| Formula | Symmetry | Theory | Remark | Heat of formation [eV/atom] |
|---|---|---|---|---|
| Sn3SiO8 | Immm | r2SCAN | doubtful: it includes the strain energy of another functional's geometry | -2.10 |